Computed values

second intermediate in the aqueous cleavage of the Ge-Si bond of Ge(OSiH3)3-SiH3 (a cluster model of SiGe under its native oxide) by HF2⁻, 3 further explicit waters, etchant at 1 mol/L, associative path; at this point: adduct | ωB97M-V/SMD//B3LYP-D4 | WBI of the Ge–Si bond to the leaving group: 0.87 | IAO partial charge of the central Ge: 1.37 e | IAO partial charge of the leaving silicon atom: 0.35 e
F adatom on bcc W(100), one per surface cell, 161 Å² surface cell | PBEsol + Boltzmann transport (remark: the same calculation in r2SCAN missed its lab check; the bare face reconstructs in this cell) | 1 - p (0 for a specular surface): 0.591 | excess resistivity × film thickness per surface, thick-film limit: 10.23 μΩ cm nm | diffuse scattering cross-section per defect, σ_diff: 18.0 Å² | defect contribution to resistivity times film thickness, relative to the clean surface and normalized to 1 defect/nm²: 3.12 μΩ cm nm
bare Ru(0001) versus amorphous SiO2 with 4.1 OH per nm², initial uptake of (2,4-dimethylpentadienyl)(ethylcyclopentadienyl)ruthenium after the inhibitor butanal (100 Pa; a layer with a one-molecule gap in each cell wherever it stays), precursor at 10 Pa | transition-state theory on rev-vdW-DF2//r²SCAN+rVV10 (no better than guessing on published processes) (remark: this method missed its lab check on sticking probabilities; first steps on ideal surfaces, not a film's selectivity; one patch of a glass that a learned potential made; the slab has a lower form; this approach missed its lab check on selectivity; uptake on Ru(0001) may be too high; uptake on SiO2 is rough) | log10[uptake rate on Ru(0001) / uptake rate on SiO2] at 250 °C: 4.0 | log10[uptake rate on Ru(0001) / uptake rate on SiO2] at 350 °C: 2.4
gaseous TiCl2(OSiH3), name: dichloro(siloxo)titanium | ωB97M-V//ωB97X-D3(BJ) (remark: not checked against measurements) | adiabatic electron affinity (EA_a): 1.75 eV
cyclo[C(CH2CH3)(SiH2)CHCHCHCH]* → cyclo[C(CH2CH3)(SiH)CHCHCHCH]* + H* on the Si-terminated (111) surface of NiSi2 | optB88-vdW//rev-vdW-DF2 (remark: the same calculation in rev-vdW-DF2 missed its lab check) | Ea from the adsorbed reactant: 0.51 eV
low-density non-crystalline InGaZnO4 (mass density 4.75 g/cm³), O atom (bonded to 3 In; 3.72 Å from the defect) at interstitial H (charge -1; as a hydroxyl; nearest metals Ga at 2.4 Å, Zn at 2.5 Å, In at 2.5 Å, Zn at 3.0 Å and In at 3.0 Å) | r²SCAN (remark: not checked against measurements; a learned potential made the glass; it may ionize in a larger cell; metals trap two of the electrons, and in HSE06 such forms are almost never as stable as charge +1; without the cell's charged background, about 0.2 eV higher per unit of positive charge; with the core hole its sign may differ) | initial-state chemical shift of the O 1s binding energy from its mean in the defect-free film: -0.47 eV | initial-state O 1s core-level binding energy shift relative to the same atom in the defect-free structure: -0.16 eV
capture of a free electron by vapor-phase Ru(O2CH)2 with dissociation to Ru(O2CH)⁻ + O2CH | ωB97M-V//ωB97X-D3(BJ) (remark: not checked against measurements) | thermodynamic energy threshold E_thr at 0 K: 3.54 eV
cubic Cu [Fm-3m, #225], decohesion at a (111) layer of iridium atoms substituting for copper, 4.52 Ir per nm² or 1 per 4 primitive cells of the plane, neutral cell, cut between atomic planes 2.06 Å apart, with Ir on the relaxed surface after cleaving | r²SCAN | Bader charge on Ir: -0.65 e | minimum Ir-Cu distance: 2.516 Å | vertical position of Ir with respect to the outermost host atom (positive outward): -0.10 Å
amorphous SiO2 with 4.1 OH per 100 Å² of surface, reaction O-H* + RuCp2 → O-Ru(C5H5)* + CpH (RuCp2 = bis(cyclopentadienyl)ruthenium) at a full inhibitor layer of butylphosphonic acid (bound by BuPO3H2 + OH* → PC4H10O3* + H2O; 3.4 per nm²), less one molecule per cell,, 1.45 nm² cell | r²SCAN+rVV10 (remark: an unconfirmed saddle; one patch of a glass that a learned potential made; the slab has a lower form) | net Bader charge of the reacting O atom at the TS: -1.56 e | net Bader charge of the reacting H atom at the TS: 0.27 e | net Bader charge of the reacting Ru atom at the TS: 0.79 e | net Bader charge of the reacting C atom at the TS: -0.11 e
diamond-cubic Ge [Fd-3m, #227], O_i-V_Ge associate, in its lowest form at each charge | HSE06 | relaxation volume of the defect with charge 0: -14.5 Å³ | minimum dE_f/dε over defect orientations for biaxial tensile strain in the (001) plane, charge state 0: -3 meV/% | max. slope of formation energy vs. (001) biaxial tensile strain across orientational variants of the defect, charge 0: 260 meV/% | strain sensitivity of the defect formation energy under [110] uniaxial tensile stress, signed minimum over orientations (q = 0): -1 meV/% | rate of change of the formation energy with uniaxial-stress tensile strain along [110], q = 0, highest value over orientations: 133 meV/%
initially clean bixbyite In2O3(111) with 3.4 O atoms per nm² each replaced by 2 F, removal of one surface atom as InF3(g), 1.78 nm² cell | HSE06//r²SCAN+rVV10 (remark: not checked against measurements; a rebuilt layer, which a real surface needn't reach; an upper bound) | ΔE_removal at the most favorable site found, with any ligands drawn from the surface: 4.99 eV
gaseous SiCl3(acac), name: (acetylacetonato)trichlorosilane | ωB97M-V without VV10//ωB97X-D3(BJ) (remark: not checked against measurements) | average static electronic dipole polarizability: 19.9 Å³
a Si dangling bond (backed by two Ge and one O) near the interface of HfO2/SiO2 on Si0.75Ge0.25(001) strained to Si, 0.4 Å into the Si0.75Ge0.25 from interface 4, the lower (001) face of Si0.75Ge0.25 against SiO2, total charge 0, reaction: Si-H → bare Si + H on a nearby anion | RPBE (remark: one path at one site in one model; the end is hardly a minimum; the products have a lower arrangement; no saddle lies above both ends; the same calculation in HSE06 missed its lab check) | barrier height for the reverse reaction: 0.00 eV
the aqueous cleavage of the Ge-Si bond of Ge(GeH3)2(OH)-SiH3 (a cluster model of SiGe) by water, 3 further explicit waters, in pure water, direct path with no adduct | r²SCAN-D4/SMD//B3LYP-D4 (remark: this method missed its lab check; the change with temperature is unreliable; ωB97M-V's barriers for Ge and SiGe are far above those from measured etch rates) | base-10 logarithm of the per-bond Eyring rate (s⁻¹) in neat water at 80 °C: -12.5 | base-10 logarithm of the per-bond Eyring rate (s⁻¹) in neat water at 160 °C: -9.4
isolated neutral S–Pt atom pair, lowest electronic state found, positive if the Pt end is positive | scalar-relativistic r²SCAN | dipole moment at R = 1.3 Å: 0.83 D | dipole moment at R = 1.4 Å: 1.00 D | dipole moment at R = 1.5 Å: 1.08 D | dipole moment at R = 1.6 Å: 1.14 D | dipole moment at R = 1.8 Å: 1.26 D | dipole moment at R = 2 Å: 1.45 D
a-In-Zn-O (cation ratio In:Zn = 1:3), Zn atom (bonded to 3 O; 3.08 Å from the defect) at interstitial H (charge -1; as a hydroxyl; nearest metals Zn at 2.3 Å, Zn at 2.4 Å, Zn at 2.5 Å, Zn at 2.7 Å and Zn at 2.9 Å) | LAK on r²SCAN geometries (remark: such values missed their lab check; a learned potential made the glass; it may ionize in a larger cell; metals trap two of the electrons, and in HSE06 such forms are almost never as stable as charge +1; includes a lasting rearrangement of the glass) | zinc-67 quadrupolar coupling C_Q: 48.9 MHz